| compound | system | functional | remark | result |
|---|---|---|---|---|
| the aqueous cleavage of the Si-N bond of Si(NHSiH3)3-NH2 (a cluster model of silicon nitride) by water (helped by H3PO4) | 3 further explicit waters, etchant at 1 mol/L, associative path | r2SCAN-D4/SMD//B3LYP-D4 | this method missed its lab check | Gibbs free energy of the third intermediate (adduct) relative to the separated reactants at 25 °C -4.8 kJ mol⁻¹; Gibbs free energy of the fourth transition state (2 H transfers) relative to the separated reactants at 25 °C -5.8 kJ mol⁻¹; G(INT4, adduct) − G(separated reactants) at 25 °C -4.3 kJ mol⁻¹; G(TS5, Si–O cleavage) − G(separated reactants) at 25 °C 23.5 kJ mol⁻¹; G_rel of the 5th intermediate (adduct, T = 25 °C, referenced to separated reactants) -21.0 kJ mol⁻¹; ΔG(TS6, Si–N cleavage) vs. separated reactants at 25 °C -4.2 kJ mol⁻¹ |
| the aqueous cleavage of the Si-N bond of Si(NH2)3-N(SiH3)2 (a cluster model of silicon nitride) by acetic acid | 3 further explicit waters, etchant at 1 mol/L, associative path | r2SCAN-D4/SMD//B3LYP-D4 | this method missed its lab check | Gibbs free energy of the third intermediate (adduct) relative to the separated reactants at 25 °C -20.9 kJ mol⁻¹; ΔG(TS4) vs. separated reactants (Si–N cleavage, 25 °C) 49.8 kJ mol⁻¹; ΔG_PC relative to isolated reactants (T = 25 °C) -49.2 kJ mol⁻¹ |
| the aqueous cleavage of the Si-N bond of Si(NH2)3-NHSiH3 (a cluster model of silicon nitride) by H3PO4 with H3O⁺ | 3 further explicit waters, etchant at 1 mol/L, its parts already together, associative path | r2SCAN-D4/SMD//B3LYP-D4 | this method missed its lab check | Gibbs free energy of the third intermediate (adduct) relative to the separated reactants at 25 °C -132.2 kJ mol⁻¹; Gibbs free energy of the fourth transition state (2 H transfers) relative to the separated reactants at 25 °C -135.7 kJ mol⁻¹; G(INT4, adduct) − G(separated reactants) at 25 °C -144.0 kJ mol⁻¹; ΔG (separated reactants → TS5, H transfer, T = 25 °C) -143.6 kJ mol⁻¹; G_rel of the 5th intermediate (adduct, T = 25 °C, referenced to separated reactants) -157.2 kJ mol⁻¹; ΔG(TS6, Si–N cleavage) vs. separated reactants at 25 °C -117.0 kJ mol⁻¹ |
| Y–O bond cleavage in YCl2(H2O)-OY(OH)2(H2O) (a cluster model of Y2O3) by HF2⁻ in aqueous solution | 3 further explicit waters, etchant at 1 mol/L, a path on which the metal first binds the new group | ωB97M-V/SMD//B3LYP-D4 | this method missed its lab check; includes the metal's uptake of water; the metal may hold too few waters; forms with a further bridge, which can be much lower, were left out | Gibbs energy ΔG at 25 °C of the third intermediate referenced to the separated reactants (uncleaved bond, new ligand other than water at the metal centre) -135.5 kJ mol⁻¹; ΔG(TS4) vs. separated reactants (Y–O cleavage, 25 °C) -120.6 kJ mol⁻¹; ΔG_PC relative to isolated reactants (T = 25 °C) -126.2 kJ mol⁻¹ |
| Sn–O bond cleavage in Sn(CH3)(OH)2-OSn(OH)2CH3 (tin-oxo photoresist cluster model) by HF in aqueous solution | 3 further explicit waters, etchant at 1 mol/L, a path on which the metal first binds the new group | PBE0-D3(BJ)/SMD//B3LYP-D4 | this method missed its lab check; includes the metal's uptake of water; the metal may hold too few waters; forms with a further bridge, which can be much lower, were left out | Gibbs energy ΔG at 25 °C of the third intermediate referenced to the separated reactants (uncleaved bond, new ligand other than water at the metal centre) -16.0 kJ mol⁻¹; ΔG_PC relative to isolated reactants (T = 25 °C) -20.5 kJ mol⁻¹ |
| aqueous-phase Si–N bond breaking by H3PO4 in silicon nitride modeled by the Si(NH2)2F-NH2 cluster | 3 further explicit waters, etchant at 1 mol/L, associative path | ωB97M-V/C-PCM//B3LYP-D4 | this method missed its lab check | Gibbs free energy of the third intermediate (adduct) relative to the separated reactants at 25 °C -40.1 kJ mol⁻¹; G(INT4, adduct) − G(separated reactants) at 25 °C -52.1 kJ mol⁻¹; Gibbs free energy change from the isolated reactants to the fifth transition state, which involves 3 hydrogen transfers, at 25 °C -36.4 kJ mol⁻¹; G_rel of the 5th intermediate (adduct, T = 25 °C, referenced to separated reactants) -110.8 kJ mol⁻¹; ΔG(TS6, Si–N cleavage) vs. separated reactants at 25 °C -76.0 kJ mol⁻¹; ΔG_PC relative to isolated reactants (T = 25 °C) -100.5 kJ mol⁻¹ |
| Zr–O bond cleavage in Zr(OH)3-OZr(OH)3 (a cluster model of ZrO2) by H2O2 in aqueous solution with the reagent's O–O bond left intact | 3 further explicit waters, etchant at 1 mol/L, a path on which the metal first binds the new group | PBE0-D3(BJ)/SMD//B3LYP-D4 | this method missed its lab check; includes the metal's uptake of water; the metal may hold too few waters; forms with a further bridge, which can be much lower, were left out | Gibbs energy ΔG at 25 °C of the third intermediate referenced to the separated reactants (uncleaved bond, new ligand other than water at the metal centre) -78.6 kJ mol⁻¹; ΔG(TS4) vs. separated reactants (Zr–O cleavage, 25 °C) -17.7 kJ mol⁻¹; ΔG_PC relative to isolated reactants (T = 25 °C) -52.5 kJ mol⁻¹ |
| wet-etch step in which NH3 in water breaks the Si-O bond of the SiO2 cluster model Si(OSiH3)2F-OSiH3 | 3 further explicit waters, etchant at 1 mol/L, associative path | r2SCAN-D4/SMD//B3LYP-D4 | this method missed its lab check | Gibbs free energy of the third intermediate (adduct) relative to the separated reactants at 25 °C 63.2 kJ mol⁻¹; G(INT4, adduct) − G(separated reactants) at 25 °C 63.0 kJ mol⁻¹; ΔG_PC relative to isolated reactants (T = 25 °C) 33.3 kJ mol⁻¹ |
| rupture of the Si–N linkage upon HF2⁻ attack on Si(NH2)2F–NHSiH3 (a molecular model of silicon nitride) in aqueous media | 2 further explicit waters, etchant at 1 mol/L, associative path | DLPNO-CCSD(T)/CBS//B3LYP-D4 plus ωB97M-V/SMD solvation | this method missed its lab check | Gibbs free energy of the third intermediate (adduct) relative to the separated reactants at 25 °C -16.2 kJ mol⁻¹; G(INT4, adduct) − G(separated reactants) at 25 °C 12.6 kJ mol⁻¹; ΔG (separated reactants → TS5, H transfer, T = 25 °C) 23.8 kJ mol⁻¹; G_rel of the 5th intermediate (adduct, T = 25 °C, referenced to separated reactants) 19.8 kJ mol⁻¹; ΔG(TS6, Si–N cleavage) vs. separated reactants at 25 °C 19.1 kJ mol⁻¹; ΔG_PC relative to isolated reactants (T = 25 °C) -47.6 kJ mol⁻¹ |
| aqueous cleavage of the Si-N bond of Si(NH2)3-N(SiH3)2 (a cluster model of silicon nitride) by water (helped by NH4⁺) | 3 further explicit waters, etchant at 1 mol/L, associative path | r2SCAN-D4/SMD//B3LYP-D4 | this method missed its lab check | Gibbs free energy of the third intermediate (adduct) relative to the separated reactants at 25 °C 3.3 kJ mol⁻¹; Gibbs free energy of the fourth transition state (2 H transfers) relative to the separated reactants at 25 °C 2.1 kJ mol⁻¹; G(INT4, adduct) − G(separated reactants) at 25 °C -59.6 kJ mol⁻¹; G_rel of the 5th intermediate (adduct, T = 25 °C, referenced to separated reactants) 10.8 kJ mol⁻¹; Gibbs energy of the sixth transition state relative to the separated reactants (H transfer, 25 °C) 12.9 kJ/mol; Gibbs free energy change ΔG from the free reactants to the 6th intermediate (adduct) at 25 °C 9.8 kJ mol⁻¹ |
| hydrolytic scission of the Si–Si bond of the silicon model cluster Si(SiH3)(OH)2-SiH3 in water with assistance from ethylenediamine (EDA) | 3 further explicit waters, etchant at 1 mol/L, associative path | ωB97M-V/C-PCM//B3LYP-D4 | this method missed its lab check | Gibbs free energy change ΔG from the free reactants to the 3rd intermediate (bond broken, central atom bearing a new group) at 25 °C 0.1 kJ mol⁻¹; relative Gibbs energy of TS4 (hydrogen transfer, 25 °C, separated reactants taken as zero) 17.1 kJ mol⁻¹; ΔG_PC relative to isolated reactants (T = 25 °C) -107.7 kJ mol⁻¹ |
| the aqueous cleavage of the Si-Si bond of Si(OH)F2-SiH3 (a cluster model of silicon) by HF2⁻ | 3 further explicit waters, etchant at 1 mol/L, associative path | PBE0-D3(BJ)/SMD//B3LYP-D4 | this method missed its lab check | Gibbs free energy change ΔG from the free reactants to the 3rd intermediate (bond broken, central atom bearing a new group) at 25 °C 32.6 kJ mol⁻¹; Gibbs energy of the fourth intermediate relative to the separated reactants (with the bond broken and a new group on the center, 25 °C) 35.9 kJ/mol; ΔG_PC relative to isolated reactants (T = 25 °C) -106.1 kJ mol⁻¹ |